DFT results

Task: estimate the SevenNet-0 (machine-learned potential) result for InGa2N3 (R3) (ε_biax = +2.4% in the (0001) plane).
Answer: E_strain 13.64 meV per atom and average in-plane stress (σ_xx + σ_yy)/2 (tensile > 0) 6.639 GPa

Q: What does PET-MAD-S 1.6 (machine-learned potential) give for Pt3PdGeSi3 (Pm) (-0.8% biaxial strain in the (001) plane)?
A: The E_strain is 1.617 meV per atom and the average in-plane stress (σ_xx + σ_yy)/2 (tensile > 0) is -2.052 GPa.

Task: estimate the SevenNet-0 (machine-learned potential) result for Ti4CN2 (I4/mmm).
Answer: lowest ω_opt(Γ) (< 0 if imaginary) 203.3 cm⁻¹

Q: What does PET-MAD-S 1.6 (machine-learned potential) give for MoNbAg2Al4 (Pmm2) (ε_biax = -0.8% in the (100) plane)?
A: The average volume per atom is 16 Å³/atom.

Q: What does DFT-PBEsol give for Sr2SnTiO6 (Fm-3m) (+1.2% uniaxial strain along [110])?
A: The average volume per atom is 13 Å³/atom.

Q: What does PET-OMat-S (machine-learned potential) give for ZrTi2Cr2N5 (R3m) (uniaxially strained by +1% along [0001])?
A: The average volume per atom is 10 Å³/atom.

Q: What does DFT-PBE give for B20 CoGe (P213)?
A: The average volume per atom is 12 Å³/atom.

Q: What does GFN1-xTB (tight binding) give for Al7N2P3As2 (Cm)?
A: The bulk elastic modulus is 70 GPa.